Relaxed structures from a DFT study of interstitial H at the Σ3 (112)[1-10] symmetric tilt grain boundary in diamond-cubic Si

They can include metastable forms and reference structures, such as a clean host or a free molecule. Learned potentials proposed many of the starting structures, and made any amorphous part.

A periodic cell (HSi224, charge -1), relaxed in r2SCAN:
225
Lattice="11.549 9.4297 0 -3.8497 9.4297 0 0 0 31.8957" pbc="T T T"
Si -2.736 10.259 0.044
Si 0.904 10.258 0.042
Si 4.969 10.259 0.046
Si 8.606 10.257 0.044
Si 2.935 11.474 0.403
Si 10.632 11.477 0.404
Si -0.916 11.71 0.453
Si 6.788 11.713 0.457
Si 0.935 6.329 1.636
Si 4.925 6.331 1.636
Si 4.791 15.759 1.64
Si 8.772 15.76 1.636
Si -2.151 8.625 1.676
Si 0.301 8.624 1.674
Si 5.561 8.625 1.677
Si 8.014 8.627 1.687
Si -0.923 3.005 2.631
Si 2.929 3.189 2.647
Si 2.929 12.433 2.628
Si -0.923 5.385 2.736
Si 2.929 5.586 2.687
Si 6.784 12.62 2.653
Si 2.93 14.814 2.735
Si 6.783 15.018 2.697
Si 1.029 2.346 3.774
Si -2.769 9.419 3.82
Si 0.911 9.415 3.82
Si 4.934 9.419 3.817
Si 8.623 9.418 3.841
Si 0.976 11.771 3.773
Si 4.883 11.775 3.771
Si 8.679 11.775 3.788
Si 2.922 8.638 4.822
Si 6.776 6.232 4.949
Si 2.925 6.283 4.924
Si 6.783 15.719 4.938
Si 6.786 18.077 4.866
Si -0.927 6.233 4.951
Si -0.934 8.604 5.033
Si 6.768 8.603 5.036
Si 1.003 3.129 5.987
Si 1.01 5.482 6.048
Si 4.838 5.473 6.044
Si 0.995 12.55 5.988
Si 4.86 12.559 5.982
Si 8.698 12.555 6.005
Si 4.865 14.914 6.049
Si 8.693 14.911 6.067
Si -0.916 2.353 7.101
Si 2.917 9.409 7.07
Si 10.642 9.421 7.132
Si -0.931 11.764 7.093
Si 2.933 11.765 7.066
Si 6.769 11.763 7.101
Si -0.946 9.403 7.231
Si 6.759 9.402 7.235
Si 1.019 8.619 8.245
Si 1.004 6.269 8.269
Si 4.837 6.25 8.266
Si -2.868 8.613 8.348
Si 4.789 8.602 8.265
Si 8.725 8.627 8.27
Si 4.863 15.701 8.269
Si 8.695 15.691 8.296
Si -0.915 3.138 9.313
Si 2.912 3.132 9.297
Si 2.943 12.542 9.271
Si 6.767 12.563 9.306
Si -0.914 5.508 9.411
Si 2.916 5.498 9.407
Si 2.931 14.896 9.355
Si 6.768 14.928 9.421
Si 1.007 11.754 10.322
Si 1.003 2.283 10.374
Si 4.851 11.711 10.366
Si 8.698 11.761 10.362
Si 1.007 9.413 10.457
Si 4.776 9.373 10.491
Si 8.721 9.416 10.486
Si -2.867 9.378 10.611
Si 6.755 8.582 11.481
Si 6.804 6.245 11.579
Si 2.904 6.318 11.646
Si -0.882 6.322 11.652
Si -0.853 8.683 11.714
Si 2.853 8.679 11.719
Si 6.756 15.739 11.659
Si 10.565 8.669 11.762
Si 1.015 12.637 12.455
Si 8.733 12.648 12.495
Si 1.025 3.044 12.552
Si 4.872 12.435 12.565
Si 1.018 5.399 12.695
Si 4.858 5.525 12.661
Si 4.851 14.807 12.685
Si 8.72 14.973 12.686
H 6.69 9.024 12.909
Si -0.944 2.469 13.706
Si -0.834 11.883 13.679
Si 2.867 11.887 13.683
Si 6.878 11.969 13.755
Si -0.222 9.593 13.879
Si 2.247 9.598 13.882
Si 10.043 9.623 13.929
Si 7.917 10.167 14.72
Si 1.014 5.317 15.038
Si 4.863 5.458 15.019
Si 4.833 14.804 15.034
Si 8.723 14.926 15.04
Si -0.956 4.07 15.445
Si 2.983 4.06 15.432
Si 2.899 13.499 15.436
Si 6.808 13.587 15.451
Si -0.793 8.65 16.009
Si 2.842 8.646 15.998
Si 10.57 8.66 16.033
Si 6.886 8.662 16.132
Si 1.026 7.195 16.411
Si 8.718 7.229 16.436
Si -2.813 7.434 16.39
Si 4.862 7.414 16.358
Si -0.978 3.135 17.59
Si 3.016 3.147 17.594
Si -0.197 10.281 17.65
Si 2.259 10.285 17.639
Si 2.887 12.583 17.594
Si 6.86 12.584 17.576
Si 7.506 10.292 17.695
Si 9.929 10.275 17.658
Si 1.014 3.878 18.649
Si 1.024 6.279 18.609
Si 4.878 6.469 18.591
Si 4.875 15.72 18.619
Si 8.732 15.89 18.603
Si 4.877 4.09 18.694
Si 4.88 13.323 18.659
Si 8.718 13.512 18.692
Si -0.869 7.126 19.747
Si 2.924 7.126 19.729
Si 6.826 7.154 19.744
Si 6.779 16.562 19.738
Si -0.814 9.483 19.807
Si 2.879 9.483 19.786
Si 10.585 9.487 19.794
Si 6.873 9.514 19.857
Si -2.828 10.251 20.838
Si 1.021 3.179 20.895
Si 4.859 10.259 20.859
Si 4.865 12.614 20.9
Si 1.029 12.666 20.908
Si 8.725 12.659 20.909
Si 1.043 10.295 20.999
Si 8.75 10.29 21.028
Si 2.944 6.34 21.94
Si 6.794 15.768 21.942
Si -0.893 3.989 22.017
Si 2.939 3.988 22.003
Si -0.894 6.344 21.962
Si 6.799 6.351 21.953
Si 2.955 13.426 22.023
Si 6.789 13.416 22.007
Si -2.836 7.116 23.048
Si 4.862 7.121 23.047
Si 1.034 7.133 23.056
Si 8.731 7.134 23.055
Si -2.842 9.478 23.099
Si 4.839 9.481 23.11
Si 1.044 9.493 23.202
Si 8.75 9.493 23.22
Si -0.899 3.208 24.246
Si 2.939 3.196 24.225
Si -0.922 10.276 24.217
Si 6.773 10.275 24.217
Si 2.948 12.639 24.249
Si 6.787 12.625 24.226
Si 2.962 10.29 24.327
Si 10.674 10.288 24.325
Si 1.035 6.33 25.258
Si 4.852 6.327 25.252
Si 4.882 15.759 25.255
Si 8.704 15.755 25.253
Si 1.029 3.965 25.369
Si 1.008 13.389 25.361
Si 4.878 13.394 25.37
Si 8.708 13.387 25.359
Si -0.908 7.14 26.279
Si 6.79 7.14 26.279
Si 2.945 7.182 26.329
Si 6.794 16.61 26.327
Si -0.921 9.482 26.422
Si 6.775 9.482 26.421
Si 2.947 9.513 26.584
Si 10.655 9.512 26.582
Si 1.048 3.151 27.607
Si 0.982 12.58 27.602
Si 4.897 12.58 27.608
Si 8.682 12.58 27.6
Si -2.76 10.217 27.699
Si 0.939 10.216 27.678
Si 4.936 10.217 27.698
Si 8.641 10.216 27.673
Si -0.91 6.251 28.404
Si 6.789 6.251 28.404
Si 2.941 6.442 28.51
Si 6.79 15.87 28.509
Si -0.911 3.932 28.622
Si 2.941 4.082 28.646
Si 2.939 13.362 28.623
Si 6.79 13.511 28.645
Si -2.758 7.011 29.631
Si 0.938 7.012 29.631
Si 4.942 7.011 29.633
Si 4.787 16.441 29.631
Si -2.141 9.299 29.84
Si 0.321 9.3 29.831
Si 5.559 9.3 29.839
Si 8.023 9.3 29.83
Si -0.914 4.007 30.97
Si 2.936 4.16 30.981
Si 2.937 13.436 30.972
Si 6.787 13.59 30.981
Si 0.964 5.407 31.381
Si 4.908 5.406 31.383
Si 4.816 14.837 31.384
Si 8.757 14.837 31.382

A periodic cell (HSi224, charge -1), relaxed in r2SCAN:
225
Lattice="11.549 9.4297 0 -3.8497 9.4297 0 0 0 31.8957" pbc="T T T"
Si -2.729 10.268 0.078
Si 0.908 10.264 0.077
Si 4.97 10.268 0.079
Si 8.608 10.264 0.076
Si 2.937 11.485 0.439
Si 10.635 11.485 0.437
Si -0.909 11.721 0.489
Si 6.792 11.722 0.488
Si 0.944 6.339 1.675
Si 4.929 6.34 1.671
Si -2.137 8.635 1.715
Si 0.317 8.637 1.726
Si 5.562 8.636 1.717
Si 8.016 8.637 1.726
Si 4.793 15.769 1.675
Si 8.778 15.77 1.671
Si -0.918 3.014 2.664
Si 2.939 3.199 2.685
Si 2.938 5.598 2.732
Si 2.933 12.444 2.667
Si 6.789 12.631 2.684
Si 6.787 15.03 2.733
Si -0.916 5.396 2.773
Si 2.934 14.826 2.774
Si 1.036 2.355 3.803
Si 0.983 11.787 3.824
Si 4.89 11.788 3.805
Si 8.682 11.787 3.823
Si -2.762 9.43 3.858
Si 0.929 9.43 3.883
Si 4.938 9.431 3.86
Si 8.625 9.43 3.883
Si 2.944 8.654 4.905
Si 6.792 18.089 4.904
Si -0.919 6.246 4.989
Si 6.779 6.245 4.991
Si 2.94 6.297 4.973
Si 6.785 15.731 4.977
Si -0.929 8.617 5.079
Si 6.769 8.616 5.081
Si 1.015 3.14 6.011
Si 1.012 12.563 6.042
Si 4.861 12.57 6.014
Si 8.702 12.568 6.041
Si 1.02 5.49 6.084
Si 4.849 5.489 6.103
Si 4.867 14.923 6.09
Si 8.698 14.923 6.102
Si -0.904 2.367 7.125
Si -0.927 11.78 7.13
Si 2.952 11.797 7.135
Si 6.769 11.78 7.136
Si 2.955 9.438 7.166
Si 10.652 9.436 7.17
Si -0.934 9.419 7.28
Si 6.762 9.42 7.283
Si 1.021 6.277 8.305
Si 4.857 6.276 8.33
Si 1.034 8.623 8.283
Si 8.731 8.635 8.295
Si 4.852 15.715 8.313
Si 8.698 15.703 8.332
Si -2.863 8.623 8.391
Si 4.833 8.623 8.393
Si 2.899 3.143 9.334
Si -0.904 3.159 9.332
Si 6.756 12.576 9.344
Si -0.905 5.525 9.44
Si 2.933 12.586 9.351
Si 2.929 5.511 9.457
Si 2.936 14.945 9.453
Si 6.766 14.943 9.452
Si 0.983 11.727 10.313
Si 0.995 2.303 10.415
Si 4.843 11.73 10.416
Si 8.708 11.778 10.355
Si 1.017 9.405 10.49
Si 8.728 9.439 10.5
Si -2.847 9.4 10.655
Si 4.857 9.402 10.656
H 2.679 13.314 11.556
Si -0.887 6.326 11.687
Si 2.889 6.333 11.698
Si 6.809 6.338 11.691
Si 6.745 15.752 11.696
Si -0.839 8.687 11.756
Si 2.863 8.693 11.769
Si 6.87 8.699 11.752
Si 10.566 8.687 11.771
Si 1.314 12.768 12.34
Si 8.722 12.652 12.488
Si 1.048 3.023 12.605
Si 4.863 12.456 12.608
Si 1.002 5.384 12.721
Si 4.846 5.611 12.737
Si 4.847 14.819 12.725
Si 8.708 14.97 12.701
Si -0.727 11.952 13.601
Si -0.973 2.461 13.698
Si 6.877 11.896 13.706
Si 2.903 11.845 13.772
Si 2.237 9.586 13.926
Si 7.485 9.612 13.909
Si 9.947 9.607 13.916
Si -0.23 9.652 13.897
Si 1.027 5.299 15.057
Si 4.865 5.466 15.07
Si 4.868 14.741 15.063
Si 8.72 14.893 15.052
Si 2.996 4.036 15.422
Si -0.95 4.06 15.453
Si 2.897 13.497 15.471
Si 6.842 13.495 15.46
Si 2.827 8.623 16.026
Si 6.89 8.643 16.019
Si 10.532 8.638 16.02
Si -0.801 8.652 16.003
Si 1.004 7.178 16.428
Si 8.709 7.188 16.433
Si -2.828 7.429 16.375
Si 4.863 7.42 16.394
Si -0.978 3.139 17.607
Si 3.01 3.141 17.593
Si 2.871 12.57 17.62
Si 6.857 12.571 17.614
Si -0.217 10.271 17.662
Si 2.239 10.271 17.654
Si 7.483 10.271 17.665
Si 9.939 10.273 17.656
Si 1.01 6.274 18.625
Si 4.866 6.463 18.616
Si 4.86 15.708 18.63
Si 8.717 15.895 18.602
Si 1.018 3.875 18.662
Si 4.861 4.081 18.712
Si 4.863 13.308 18.675
Si 8.717 13.513 18.71
Si 6.763 16.55 19.748
Si -0.884 7.12 19.761
Si 2.909 7.119 19.75
Si 6.816 7.122 19.767
Si -0.826 9.477 19.819
Si 2.859 9.475 19.799
Si 6.872 9.478 19.823
Si 10.56 9.476 19.799
Si -2.842 10.248 20.841
Si 4.854 10.248 20.842
Si 1.012 3.176 20.908
Si 4.862 12.605 20.916
Si 1.015 12.661 20.926
Si 8.719 12.663 20.926
Si 1.028 10.291 21.018
Si 8.729 10.292 21.019
Si -0.899 3.984 22.038
Si 2.928 3.981 22.027
Si -0.907 6.34 21.978
Si 2.932 6.334 21.96
Si 6.793 6.34 21.982
Si 2.947 13.414 22.039
Si 6.781 13.411 22.027
Si 6.784 15.764 21.958
Si -2.846 7.112 23.068
Si 1.022 7.128 23.076
Si 4.852 7.112 23.068
Si 8.724 7.129 23.076
Si -2.857 9.473 23.107
Si 4.842 9.473 23.108
Si 1.033 9.489 23.22
Si 8.733 9.489 23.22
Si 2.93 3.194 24.248
Si -0.935 10.273 24.233
Si 6.764 10.273 24.233
Si 6.781 12.624 24.249
Si -0.906 3.206 24.268
Si 2.96 10.285 24.332
Si 10.66 10.286 24.332
Si 2.943 12.636 24.269
Si 1.026 6.329 25.28
Si 4.846 6.324 25.276
Si 4.877 15.759 25.28
Si 8.696 15.754 25.275
Si 1.022 3.963 25.394
Si 1.002 13.386 25.384
Si 4.871 13.393 25.393
Si 8.702 13.386 25.384
Si -0.916 7.14 26.304
Si 6.784 7.139 26.303
Si 2.938 7.18 26.353
Si -0.93 9.483 26.442
Si 6.769 9.482 26.442
Si 6.788 16.61 26.353
Si 2.946 9.513 26.597
Si 10.646 9.513 26.597
Si 1.044 3.154 27.635
Si 0.979 12.583 27.628
Si 4.893 12.584 27.634
Si 8.679 12.583 27.627
Si -2.767 10.22 27.721
Si 0.935 10.218 27.696
Si 4.932 10.219 27.721
Si 8.634 10.218 27.696
Si -0.914 6.255 28.432
Si 6.785 6.255 28.431
Si 2.937 6.445 28.537
Si 6.787 15.875 28.537
Si -0.914 3.936 28.653
Si 2.938 4.085 28.675
Si 2.935 13.365 28.653
Si 6.787 13.515 28.674
Si -2.76 7.017 29.661
Si 0.934 7.016 29.659
Si 4.939 7.017 29.66
Si 4.784 16.446 29.659
Si -2.143 9.306 29.868
Si 0.322 9.307 29.859
Si 5.556 9.307 29.868
Si 8.021 9.306 29.859
Si -0.913 4.015 31.003
Si 2.938 4.168 31.012
Si 2.937 13.444 31.003
Si 6.787 13.598 31.011
Si 0.966 5.417 31.416
Si 4.908 5.417 31.415
Si 4.816 14.847 31.416
Si 8.758 14.846 31.415

A periodic cell (HSi224, charge -1), relaxed in r2SCAN:
225
Lattice="11.549 9.4297 0 -3.8497 9.4297 0 0 0 31.8957" pbc="T T T"
Si 2.957 11.415 0.349
Si 10.656 11.415 0.349
Si -0.89 11.651 0.401
Si 6.809 11.651 0.401
Si 0.965 6.269 1.584
Si 4.95 6.266 1.582
Si -2.118 8.562 1.625
Si 0.336 8.564 1.634
Si 5.582 8.562 1.624
Si 8.035 8.565 1.633
Si 4.815 15.7 1.579
Si 8.798 15.697 1.581
Si -0.897 2.943 2.576
Si 2.957 3.126 2.598
Si 2.959 5.523 2.639
Si 2.954 12.371 2.576
Si 6.806 12.556 2.598
Si 6.805 14.954 2.636
Si -0.894 5.323 2.678
Si 2.959 14.751 2.675
Si 1.056 2.279 3.717
Si 1.004 11.709 3.728
Si 4.907 11.708 3.716
Si 8.703 11.71 3.728
Si -2.745 9.355 3.767
Si 0.946 9.354 3.792
Si 4.956 9.353 3.768
Si 8.646 9.356 3.789
Si 2.962 8.577 4.808
Si 6.811 18.007 4.807
Si -0.9 6.169 4.891
Si 2.958 6.223 4.879
Si 6.804 6.167 4.888
Si 6.803 15.652 4.877
Si -0.912 8.537 4.983
Si 6.79 8.537 4.983
Si 1.032 3.062 5.929
Si 1.026 12.485 5.946
Si 4.883 12.492 5.927
Si 8.724 12.487 5.945
Si 1.038 5.414 5.983
Si 4.876 5.41 5.99
Si 4.888 14.841 5.989
Si 8.714 14.842 5.991
Si -0.887 2.276 7.031
Si -0.905 11.691 7.038
Si 2.964 11.707 7.031
Si 6.796 11.692 7.037
Si 2.974 9.349 7.072
Si 10.67 9.347 7.073
Si -0.918 9.335 7.184
Si 6.785 9.335 7.186
Si 1.033 6.199 8.201
Si 4.886 6.189 8.213
Si 1.051 8.549 8.19
Si 8.751 8.544 8.196
Si 4.883 15.624 8.211
Si 8.705 15.621 8.213
Si -2.847 8.537 8.29
Si 4.858 8.534 8.29
Si -0.884 3.06 9.24
Si 2.936 3.058 9.243
Si 2.971 12.491 9.239
Si 6.784 12.487 9.241
Si -0.898 5.423 9.303
Si 2.953 5.418 9.315
Si 2.965 14.855 9.341
Si 6.79 14.851 9.349
Si 1.026 2.212 10.32
Si 4.877 11.634 10.313
Si 1.03 11.673 10.261
Si 8.726 11.67 10.262
Si 1.043 9.334 10.402
Si 8.739 9.329 10.407
Si -2.836 9.3 10.56
Si 4.871 9.302 10.556
Si -0.914 6.242 11.526
Si 2.968 6.245 11.534
Si 6.836 6.224 11.585
Si 6.765 15.657 11.589
Si -0.822 8.6 11.653
Si 2.882 8.604 11.68
Si 6.875 8.588 11.658
Si 6.73 18.019 11.682
Si 1.027 5.223 12.328
Si 1.03 12.548 12.394
Si 8.716 12.554 12.391
Si 1.023 2.884 12.539
Si 4.874 12.359 12.502
Si 4.883 5.437 12.612
Si 4.875 14.72 12.633
Si 8.72 14.871 12.61
Si -0.804 11.779 13.631
Si 2.873 11.789 13.626
Si 6.877 11.791 13.624
Si 10.55 11.785 13.628
H 1.023 5.896 13.828
Si -0.2 9.486 13.825
Si 2.256 9.498 13.833
Si 7.488 9.499 13.82
Si 9.95 9.494 13.829
Si 4.891 5.377 14.963
Si 4.879 14.648 14.973
Si 8.715 14.809 14.961
Si 1.028 5.135 15.258
Si -0.993 3.945 15.383
Si 3.051 3.94 15.387
Si 2.912 13.395 15.375
Si 6.847 13.393 15.376
Si -0.8 8.546 15.948
Si 2.855 8.548 15.948
Si 6.908 8.547 15.94
Si 6.691 17.976 15.943
Si -2.827 7.328 16.309
Si 4.882 7.327 16.31
Si 1.029 7.13 16.44
Si 4.875 16.52 16.353
Si -0.969 3.044 17.549
Si 2.888 12.483 17.533
Si 6.869 12.477 17.534
Si 3.026 3.041 17.554
Si -0.197 10.177 17.592
Si 2.255 10.187 17.578
Si 7.497 10.181 17.586
Si 9.948 10.179 17.579
Si 4.882 6.371 18.535
Si 8.73 15.799 18.534
Si 1.026 3.793 18.603
Si 4.884 3.992 18.639
Si 1.033 6.193 18.608
Si 4.878 13.225 18.594
Si 8.721 13.421 18.638
Si 4.88 15.62 18.55
Si -0.88 7.039 19.7
Si 2.943 7.046 19.692
Si 6.833 7.038 19.683
Si 2.883 9.399 19.724
Si 6.888 9.393 19.746
Si 10.581 9.393 19.723
Si 6.777 16.469 19.672
Si -0.812 9.393 19.751
Si 1.03 3.093 20.848
Si -2.828 10.17 20.768
Si 4.876 10.174 20.767
Si 4.88 12.527 20.839
Si 1.047 10.21 20.941
Si 8.745 10.209 20.938
Si 1.037 12.577 20.854
Si 8.733 12.576 20.853
Si 2.95 3.906 21.949
Si -0.893 6.259 21.913
Si 2.96 6.256 21.897
Si 6.811 6.261 21.9
Si 6.797 13.336 21.947
Si 6.804 15.686 21.884
Si -0.887 3.905 21.962
Si 2.967 13.336 21.96
Si -2.831 7.04 22.992
Si 4.877 7.04 22.992
Si 1.041 7.054 22.996
Si -2.837 9.399 23.032
Si 4.864 9.4 23.031
Si 4.89 16.483 22.992
Si 1.054 9.412 23.143
Si 8.753 9.412 23.141
Si 6.785 10.202 24.149
Si -0.886 3.131 24.191
Si 2.953 3.121 24.169
Si -0.915 10.201 24.15
Si 2.965 12.562 24.189
Si 6.802 12.551 24.167
Si 2.981 10.214 24.25
Si 10.679 10.214 24.25
Si 1.049 6.257 25.198
Si 4.87 6.254 25.198
Si 4.899 15.687 25.196
Si 8.716 15.683 25.198
Si 1.043 3.893 25.309
Si 1.024 13.318 25.3
Si 4.893 13.323 25.309
Si 8.721 13.318 25.301
Si -0.893 7.072 26.219
Si 6.808 7.073 26.22
Si 2.96 7.112 26.267
Si 6.807 16.541 26.268
Si -0.906 9.414 26.359
Si 6.794 9.414 26.359
Si 2.968 9.444 26.514
Si 10.667 9.443 26.514
Si 1.065 3.085 27.549
Si 1.002 12.517 27.543
Si 4.915 12.515 27.548
Si 8.701 12.517 27.543
Si -2.746 10.151 27.635
Si 0.958 10.153 27.611
Si 4.954 10.152 27.634
Si 8.657 10.153 27.611
Si -0.89 6.188 28.347
Si 6.811 6.188 28.347
Si 2.961 6.378 28.452
Si 6.81 15.808 28.452
Si -0.892 3.869 28.565
Si 2.959 4.018 28.587
Si 2.958 13.298 28.565
Si 6.808 13.448 28.587
Si -2.737 6.949 29.573
Si 4.963 6.949 29.573
Si 0.958 6.951 29.573
Si 4.808 16.38 29.573
Si -2.12 9.237 29.78
Si 0.343 9.24 29.772
Si 5.579 9.238 29.779
Si 8.042 9.24 29.772
Si -0.893 3.946 30.916
Si 2.957 4.098 30.925
Si 2.957 13.376 30.915
Si 6.807 13.528 30.924
Si 0.986 5.349 31.326
Si 4.928 5.346 31.325
Si 4.836 14.778 31.324
Si 8.777 14.776 31.325
Si -2.709 10.197 31.886
Si 0.928 10.197 31.885
Si 4.99 10.198 31.886
Si 8.627 10.197 31.885

A periodic cell (HSi224, charge -1), relaxed in r2SCAN:
225
Lattice="11.549 9.4297 0 -3.8497 9.4297 0 0 0 31.8957" pbc="T T T"
Si -2.778 10.249 0.08
Si 0.858 10.245 0.078
Si 4.921 10.249 0.081
Si 8.558 10.245 0.078
Si 2.888 11.465 0.44
Si 10.587 11.466 0.439
Si -0.959 11.702 0.492
Si 6.741 11.702 0.491
Si 0.895 6.32 1.676
Si 4.88 6.32 1.673
Si -2.187 8.616 1.717
Si 0.268 8.618 1.726
Si 5.513 8.616 1.717
Si 7.968 8.618 1.726
Si 4.745 15.749 1.676
Si 8.73 15.75 1.672
Si -0.965 2.995 2.667
Si 2.89 3.181 2.689
Si 2.889 5.58 2.735
Si 2.885 12.424 2.667
Si 6.74 12.61 2.689
Si 6.739 15.01 2.734
Si -0.964 5.376 2.775
Si 2.886 14.805 2.775
Si 0.989 2.337 3.811
Si 0.936 11.766 3.824
Si 4.839 11.766 3.809
Si 8.636 11.766 3.824
Si -2.809 9.411 3.861
Si 0.878 9.41 3.883
Si 4.89 9.41 3.859
Si 8.579 9.409 3.883
Si 2.895 8.638 4.903
Si 6.745 18.068 4.905
Si -0.967 6.225 4.991
Si 6.733 6.225 4.99
Si 2.889 6.281 4.977
Si 6.74 15.71 4.977
Si -0.978 8.596 5.081
Si 6.722 8.596 5.079
Si 0.966 3.122 6.021
Si 0.957 12.547 6.041
Si 8.657 12.547 6.041
Si 4.817 12.551 6.02
Si 0.971 5.475 6.091
Si 4.802 5.473 6.103
Si 4.821 14.903 6.09
Si 8.652 14.902 6.105
Si -0.953 2.344 7.132
Si -0.973 11.758 7.138
Si 2.897 11.775 7.129
Si 6.727 11.758 7.137
Si 2.907 9.413 7.168
Si 10.607 9.412 7.171
Si -0.984 9.397 7.283
Si 6.718 9.397 7.279
Si 0.966 6.261 8.313
Si 4.806 6.252 8.332
Si 0.986 8.612 8.293
Si 8.684 8.61 8.293
Si 4.822 15.69 8.311
Si 8.656 15.68 8.334
Si -2.91 8.601 8.398
Si 4.79 8.602 8.39
Si -0.95 3.132 9.339
Si 2.871 3.127 9.342
Si 2.904 12.563 9.337
Si 6.725 12.558 9.341
Si 2.898 14.931 9.445
Si -0.955 5.5 9.453
Si 2.877 5.493 9.455
Si 6.729 14.923 9.462
Si 0.958 2.279 10.418
Si 0.966 11.746 10.362
Si 4.813 11.711 10.415
Si 8.664 11.744 10.369
Si 0.979 9.403 10.501
Si 8.678 9.404 10.498
Si -2.899 9.377 10.662
Si 4.804 9.378 10.652
Si -0.947 6.297 11.698
Si 2.853 6.301 11.696
Si 6.772 6.309 11.687
Si 6.72 15.731 11.702
Si -0.884 8.662 11.752
Si 2.821 8.666 11.774
Si 6.811 8.673 11.751
Si 10.511 8.666 11.78
Si 0.964 12.635 12.489
Si 8.66 12.646 12.491
Si 0.953 3.014 12.604
Si 4.819 12.453 12.599
Si 0.956 5.375 12.736
Si 4.815 5.524 12.708
Si 4.815 14.812 12.734
Si 8.66 14.953 12.762
Si 2.965 2.441 13.711
Si 2.814 11.873 13.712
Si 6.818 11.891 13.729
Si 10.496 11.886 13.732
Si -0.253 9.585 13.902
Si 2.205 9.585 13.917
Si 7.414 9.595 13.909
Si 9.87 9.597 13.913
Si 0.949 5.282 15.074
Si 4.811 5.439 15.059
Si 4.821 14.716 15.072
Si 8.66 15.042 15.127
Si 2.928 4.041 15.467
Si -1.069 4.096 15.461
Si 2.847 13.474 15.465
Si 6.836 13.527 15.462
Si 2.788 8.621 16.029
Si 6.829 8.626 16.023
Si 10.428 8.648 16.014
Si -0.815 8.65 16.013
Si 0.97 7.169 16.431
Si 8.643 7.171 16.43
Si 4.812 7.405 16.379
Si -2.892 7.74 16.703
Si -1.045 3.124 17.599
Si 2.961 3.12 17.622
Si 9.838 10.271 17.64
Si 2.829 12.56 17.621
Si 6.795 12.566 17.607
Si -0.223 10.266 17.655
Si 2.214 10.265 17.666
Si 7.399 10.269 17.668
H -2.89 8.859 17.846
Si 0.954 6.257 18.628
Si 4.816 6.45 18.611
Si 4.81 15.704 18.633
Si 0.953 3.854 18.664
Si 4.817 4.07 18.715
Si 4.813 13.309 18.674
Si 8.657 13.458 18.738
Si 8.66 15.815 18.658
Si 2.857 7.103 19.747
Si -0.944 7.096 19.769
Si 6.762 7.114 19.764
Si -0.893 9.456 19.791
Si 2.813 9.46 19.81
Si 6.815 9.468 19.831
Si 10.517 9.462 19.767
Si 6.716 16.534 19.759
Si 0.952 0.805 20.828
Si 0.956 3.161 20.912
Si 4.803 10.234 20.853
Si 0.965 12.638 20.928
Si 4.809 12.592 20.916
Si 8.664 12.616 20.945
Si 0.962 10.264 21.009
Si 8.688 10.252 21.021
Si -0.955 3.968 22.04
Si 2.877 3.966 22.023
Si -0.953 6.325 21.985
Si 2.883 6.318 21.96
Si 6.739 6.324 21.98
Si 2.894 13.398 22.04
Si 6.729 13.394 22.03
Si 6.725 15.749 21.966
Si -2.899 7.099 23.066
Si 0.974 7.111 23.082
Si 4.801 7.098 23.069
Si 8.667 7.104 23.088
Si -2.91 9.462 23.099
Si 4.791 9.459 23.116
Si 0.981 9.472 23.216
Si 8.68 9.462 23.224
Si 2.879 3.177 24.246
Si -0.988 10.255 24.23
Si 6.716 10.256 24.237
Si -0.957 3.188 24.269
Si 2.905 10.269 24.334
Si 10.608 10.267 24.331
Si 2.891 12.619 24.27
Si 6.728 12.607 24.251
Si 0.978 6.312 25.284
Si 4.795 6.308 25.277
Si 4.823 15.737 25.289
Si 8.645 15.74 25.274
Si 0.971 3.945 25.394
Si 4.8 3.94 25.384
Si 4.82 13.373 25.399
Si 8.651 13.371 25.383
Si -0.966 7.123 26.304
Si 6.731 7.122 26.309
Si 2.889 7.163 26.357
Si -0.98 9.466 26.44
Si 6.719 9.466 26.445
Si 6.738 16.592 26.354
Si 2.895 9.496 26.599
Si 10.595 9.495 26.596
Si 0.994 3.137 27.635
Si 0.929 12.566 27.628
Si 4.842 12.565 27.638
Si 8.629 12.567 27.627
Si -2.818 10.202 27.721
Si 0.884 10.201 27.697
Si 4.88 10.201 27.724
Si 8.585 10.201 27.697
Si -0.964 6.238 28.433
Si 6.734 6.237 28.436
Si 2.888 6.428 28.541
Si 6.737 15.857 28.539
Si -0.964 3.918 28.653
Si 2.887 4.067 28.676
Si 2.884 13.347 28.655
Si 6.737 13.497 28.676
Si -2.81 6.999 29.663
Si 0.884 6.998 29.661
Si 4.889 6.999 29.667
Si 4.735 16.428 29.661
Si -2.193 9.288 29.868
Si 0.271 9.289 29.859
Si 5.507 9.288 29.87
Si 7.972 9.289 29.86
Si -0.962 3.996 31.004
Si 2.888 4.149 31.014
Si 2.887 13.425 31.006
Si 6.738 13.579 31.013
Si 0.916 5.398 31.417
Si 4.858 5.396 31.418
Si 4.766 14.827 31.417
Si 8.709 14.827 31.416
